Calculated properties

Q: What does GGA-PBEsol give for Zn substituting for Ga in GaBPAs [R3m] (under -1.2% of biaxial strain in the (0001) plane (on the ordered crystal's own axes), 1 in 7) (remark: doubtful)?
A: The substitution energy E_sub is 0.43 eV.

Q: What does r²SCAN give for a rhodium atom occupying a cobalt lattice site in rhombohedral Ti2IrCo [R-3m] (1 of 8 replaced)?
A: The near-Fermi-level density of states (DOS, window half-width ≈ 0.4 eV) is 0.591 states/eV per atom, the electron spin polarization in an energy window around EF is 3.80 %, the total spin moment ms of the cell is 1.711 μ_B and the largest local magnetic moment (spin contribution) is 1.684 μ_B.

Q: What does GGA-PBEsol give for a neutral Cr vacancy in CrCo3 [P4/mmm] (32-atom cell, Co-rich) (remark: doubtful)?
A: The ΔEf is 2.47 eV.

Q: What does r²SCAN give for a neutral Ba vacancy (site 2 of 2) in Ba2SrPbSe4 [P2/m] (32-atom cell, from the pure elements)?
A: The ΔEf is 7.20 eV.

Q: What does GGA-PBEsol give for the (001) surface of CoCrP2 [P21/m] (5.8 Å film)?
A: The E_vac − EF is 5.25 eV.

Task: estimate the HSEsol result for a (001)-oriented film of GaBr2 (slab thickness of about 10 Å).
Answer: computed minimum direct energy gap 3.969 eV

Task: estimate the GGA-PBEsol result for Ta5Nb2N7 [P-6m2].
Answer: bulk modulus B0 355 GPa

Q: What does r²SCAN give for a (010)-oriented surface of orthorhombic MgSc6Cu5 [Cmmm] (13.8 Å slab)?
A: The mean distance to the closest neighbouring atom is 2.705 Å, the film thickness measured between the outermost atomic centers is 11.90 Å and the minimum atomic pair distance r_min is 2.657 Å.

Task: estimate the BEEF-vdW result for a tantalum atom occupying a niobium lattice site in cubic ZrNbMn2 [Fm-3m] (1 of 8 replaced) (remark: doubtful: it includes the strain energy of another functional's geometry).
Answer: substitution energy E_sub -0.19 eV

Q: What does SevenNet-0 (machine-learned potential) give for tetragonal PtRh3Ni2Al6 [I4mm]?
A: The volume per atom is 13.3 Å3/atom.

Task: estimate the SCAN result for corundum-type In2O3.
Answer: computed largest gap near EF 1.703 eV and computed ε(lowest unoccupied) − ε(highest occupied) 1.703 eV
Experimentally, In2O3 (R-3c) has a band gap of 3.0 eV (corundum type, approximate).

Task: estimate the GGA-PBEsol result for monoclinic Ir2CuZn3 [P2/m] (remark: doubtful: it relaxed to a cell whose proportions differ from the given one's by over 8%).
Answer: volume per atom 13.1 Å3/atom

Task: estimate the r2SCAN+SOC result for a (010)-oriented surface of orthorhombic Mg4La2IrRh [Amm2] (8.3 Å slab).
Answer: E_vac − EF 3.24 eV

Task: estimate the BEEF-vdW result for B substituting for C in Ni6Zn2C [P4/mmm] (1 in 4).
Answer: near-Fermi-level density of states (DOS, window half-width ≈ 0.4 eV) 0.662 states/eV per atom

Task: estimate the r2SCAN+D3(BJ)-ATM result for a (100)-oriented surface of tetragonal NaBTiO4 [I-4] (4.9 Å slab).
Answer: surface formation energy 0.64 J/m²

Q: What does r²SCAN give for neutral antisite tantalum on the tungsten sublattice (site 2 of 2) in orthorhombic Ti2TaW3N6 [Pmm2] (24-site supercell, all Δμ = 0 relative to the elemental phases)?
A: The ΔEf is -1.95 eV.

Q: What does MACE-MPA-0 (machine-learned potential) give for tetragonal Co3CuAl4 [P4/mmm]?
A: The bulk modulus B0 is 172 GPa.

Task: estimate the SOGGA11 result for a neutral vacant arsenic site (site 1 of 3) in orthorhombic In2Al3As3Sb2 [Imm2] (50-site supercell, all Δμ = 0 relative to the elemental phases).
Answer: ΔEf 1.56 eV

Q: What does r²SCAN give for a (11-20)-oriented surface of rhombohedral Pd2NiGe4 [R-3m] (9.6 Å slab)?
A: The surface formation energy is 1.00 J/m².

Task: estimate the r2SCAN+rVV10 result for monoclinic TlHCl2 [P21/m].
Answer: lattice parameter a 4.743 Å, unit-cell parameter b 4.500 Å, ρ 4.644 g/cc, mean distance to the closest neighbouring atom 1.942 Å and lattice angle β of the conventional cell 98.30 degrees

Q: What does GGA-PBEsol give for monoclinic Sb6S2Te7 [C2/m] (remark: doubtful: the gap is so narrow that the bands may be inverted)?
A: The CBM effective mass is 0.17 m0.

Task: estimate the MACE-MPA-0 (machine-learned potential) result for orthorhombic MnGaIn [Amm2].
Answer: volume per atom 19.1 Å3/atom

Task: estimate the r²SCAN result for a hafnium atom occupying a vanadium lattice site in orthorhombic TaV2Ge6 [C222] (1 of 8 replaced).
Answer: near-Fermi-level density of states (DOS, window half-width ≈ 0.4 eV) 0.408 states/eV per atom

Q: What does GGA-PBEsol give for Ni substituting for Ga in wurtzite GaP [P63mc] (1 in 18) (remark: doubtful)?
A: The total spin moment ms of the cell is 0.250 μ_B and the largest local magnetic moment (spin contribution) is 0.090 μ_B.